DFT results

Compound  Case  Functional  Remark  Overall reaction energy per atom removed [eV]
fivefold-coordinated site on GaF3(01-12)  reaction Ga* + 3 F* + 3 SiH4(g) → Ga vacancy + GaH3(g) + 3 SiH3F(g) at a top Ga atom (originally bonded to 5 F), 2.01 nm^2 surface supercell  ωB97M-V//r²SCAN+rVV10  r2SCAN+rVV10 missed its lab check on which materials etch  2.89